{"formula": "gaseous P(CF3)3", "case": "name: tris(trifluoromethyl)phosphine", "xc": "ωB97M-V without VV10//ωB97X-D3(BJ)", "μ [D]": 1.01}
{"formula": "cleavage of the IrO2–I bond in gas-phase IrO2I", "xc": "ωB97M-V//ωB97X-D3(BJ)", "remark": "not checked against measurements", "D_0 [eV]": 2.34}
{"formula": "Si(100)-(2×1), with one H on each dimer atom", "case": "etch step (*Si)2(*SiH)SnH + F2(g) → (*Si)(*SiH)SnHF + *SiF (F2 breaking the Sn-Si back bond; Sn in place of the reacting Si atom), 1.18 nm² cell", "xc": "rev-vdW-DF2//r2SCAN+rVV10", "remark": "not checked against measurements", "reaction energy ΔE_r (product relative to isolated reactants) [eV]": -5.97}
{"formula": "orthorhombic HfZrO4 (HZO)", "sg": "Cmmm, no. 65", "case": "Si-on-O substitution (SiO), Wyckoff 4g, CN = 1 (Hf) + 2 (Zr), ⟨d⟩ = 2.10 Å", "xc": "DFT-r2SCAN", "remark": "this charge state isn't settled", "shortest Si–Hf bond length, q = -4 [Å]": 2.48, "off-centre displacement of the Si atom at charge -4 [Å]": 1.41}
{"formula": "the transition state in the aqueous cleavage of the Al-O bond of Al(OH)2(H2O)-OAl(OH)2(H2O) (a cluster model of Al2O3) by HBr", "case": "3 further explicit waters, etchant at 1 mol/L, its parts already together, direct path with no adduct; at this point: Al-Br forms and Al-O breaks", "xc": "B3LYP-D4/C-PCM", "r(Al–O_leaving) [Å]": 2.860, "imaginary frequency (absolute value) [cm-1]": 80, "internuclear distance of the nascent Al–Br bond [Å]": 2.412, "angle between the forming bond and the leaving-group bond [°]": 175}
{"formula": "P21/c Hf0.5Zr0.5O2 co-doped with 12.5% Nb on the cation sublattice and 6.25% N on the anion sublattice", "case": "cell and ions relaxed to zero stress, single Hf14Zr14Nb4O60N4 SQS cell", "xc": "r2SCAN+rVV10", "remark": "not checked against measurements", "relative energy with respect to the ferroelectric Pca2_1 phase [meV per formula unit]": -50.2}
{"formula": "gas-phase reaction SnH3(OiPr) → SnH3(OH) + propene", "xc": "PBE0-D3(BJ)", "magnitude of the imaginary frequency at the transition state [cm-1]": 1783, "TS C-H bond distance (cleaving bond) [Å]": 1.401, "TS O-C bond distance (cleaving bond) [Å]": 1.872, "length of the incipient O-H bond at the first-order saddle point [Å]": 1.231}
{"formula": "CH2⁻ + OH channel of dissociative attachment to CH2OH in the gas phase", "case": "parent molecule: hydroxymethyl radical", "xc": "CCSD(T)//ωB97X-D3(BJ)", "remark": "not checked against measurements", "0 K thermochemical limit for the reaction [eV]": 3.85}
{"formula": "CH3CH(CH3)CH3 adsorbed on Ru/Si-terminated CsCl-type RuSi(110)", "xc": "detailed balance with unit sticking on r2SCAN+rVV10//rev-vdW-DF2", "remark": "the same calculation in rev-vdW-DF2 missed its lab check on binding energies", "log10(k_des/s⁻¹) at 200 °C": 9.9, "log10(k_des/s⁻¹) at 300 °C": 10.8, "log10(k_des/s⁻¹) at 400 °C": 11.4}
{"formula": "oxygen interstitial defect in a-In-Zn-O, In/Zn = 1/2", "case": "at a site where it rests at charge 0 as a peroxide ion, with O bonded to In at 2.18 Å, In at 2.23 Å, In at 2.32 Å, and O bonded to Zn at 2.02 Å, Zn at 2.05 Å, Zn at 2.27 Å, Fermi level at the conduction band minimum, against ½O2", "xc": "DFT-r2SCAN", "remark": "a learned potential made the glass; not checked against measurements, and a related check on crystals missed; one site in one model", "formation energy at charge -2 [eV]": -0.31}
{"formula": "H2O* → OH* + H* on acac-precovered Ru(10-15) (1.8 acac/nm²)", "case": "1.69 nm² cell, acac: acetylacetonate", "xc": "harmonic transition-state theory on rev-vdW-DF2", "remark": "this method missed its lab check on clean surfaces' barriers; the barrier may be far too high, as the path may not begin at the reactant's lowest pose", "decadic logarithm of the forward rate coefficient in s⁻¹ at 200 °C": 4.0, "decadic logarithm of the forward rate coefficient in s⁻¹ at 300 °C": 5.7, "decadic logarithm of the forward rate coefficient in s⁻¹ at 400 °C": 6.9, "log₁₀(k_−1/s⁻¹), reverse step, per site with θ = 1 for each reacting adsorbate, T = 300 °C": 0.2}
{"formula": "wurtzite AlN with Mg on 4.17% of the cation sites and Ti on 4.17% of the cation sites", "case": "stress-free, one quasi-random Al44Mg2Ti2N48 cell", "xc": "r2SCAN+rVV10", "ECN of Al": 4.0, "average bond length of Al [Å]": 1.890, "ECN of Mg": 4.0, "average bond length of Mg [Å]": 2.036, "ECN of Ti": 4.0, "average bond length of Ti [Å]": 1.919}
{"formula": "copper incorporated at one Si lattice site 4.2 Å beneath the TaSi2(10-12) surface (Si-terminated)", "xc": "BEEF-vdW on rescaled rev-vdW-DF2 geometries", "remark": "the same calculation in rev-vdW-DF2 missed its lab check on pure metals", "E_sub (Cu replacing Si, solid Cu and Si as references) [eV]": 1.33}
{"formula": "hydroxylated monoclinic HfO2(001), with 7.6 bridging OH per nm²", "case": "C atom (in C6H17HfN2O; bonded to 2 H, N and C; one of 2 alike) of the adsorbed product of the step O-Hf(NEtMe)3* + H2O → O-Hf(NEtMe)2(OH)* + HNEtMe (earlier: Hf(NEtMe)4 binds at O-H and loses NEtMe as HNEtMe), coverage 0.95 per nm²", "xc": "PBEsol ΔSCF on r2SCAN+rVV10 geometries", "remark": "not checked against measurements; the product may have lower forms", "C 1s BE shift from C with 2 H, N and C as bonded neighbors in TEMAH vapor [eV]": -0.52}
{"formula": "breaking of the Al-O bond in a cluster model of Al2O3, Al(OH)F(H2O)-OAl(OH)2(H2O), by HF with H3O⁺ participation in the aqueous phase", "case": "with 3 extra waters treated explicitly, 1 mol L⁻¹ preassembled etchant, metal first coordinates the incoming group", "xc": "ωB97M-V/C-PCM//B3LYP-D4", "remark": "this method missed its lab check; the metal has fewer neighbors than in many solids, so may react far more easily than its film; the metal may hold too few waters; ωB97M-V's barriers on metals are below measured ones; forms with a further bridge, which can be much lower, were left out", "ΔG‡ at 25 °C (maximum rise in G from the reactants or any prior minimum) [kJ mol⁻¹]": 60.8, "log10 of the pseudo-first-order Eyring rate constant per bond in s⁻¹ at 25 °C and 1 mol/L preassociated etchant": 2.1}
{"formula": "one H2S molecule on free-standing graphene with a six-atom hole (one ring) whose 6 rim atoms are replaced by N", "xc": "HSE06-D3(BJ) on r2SCAN+rVV10 geometries", "remark": "r2SCAN+rVV10 missed its lab check on the few such cases measured; assumes that the spin changes freely; the molecule can also react with the sheet; partly strain, at r2SCAN+rVV10's lattice constant", "barrier to pass through the sheet from its deepest physisorption well [eV]": 1.49}